Simulation summary

Task: estimate the RPBE ΔSCF on r2SCAN+rVV10 geometries result for a surface Co atom (bonded to 9 Co, and to S of the adsorbate; 0.1 Å above the adsorbate-free surface's top heavy atom) beside intact adsorbed thiophene on pristine Co(0001) (adsorbate coverage of 1.19 per nm²) (remark: its lab check passed, but had no case like this; its calibration, in a metal, may not carry over; at best metastable, as a reacted form is lower; about the mean of a spin-split line).
Answer: BE(Co 2p3/2) relative to the Fermi edge with single-line experimental calibration 778.19 eV

Task: estimate the RPBE ΔSCF on r2SCAN+rVV10 geometries result for a Co atom (in C11H10Co2O5; bonded to 5 C and Co, and to W of the surface) of the adsorbed product of the step CCTBA → CO* + C11H10Co2O5* (CCTBA dissociates at its Co-C bond) on pristine W(110) (adsorbate coverage of 0.88 per nm²) (remark: its lab check passed, but had no case like this; its calibration, in a metal, may not carry over; the product may have lower forms; less sure for a transition metal in a compound).
Answer: BE(Co 2p3/2) relative to the Fermi edge with single-line experimental calibration 779.35 eV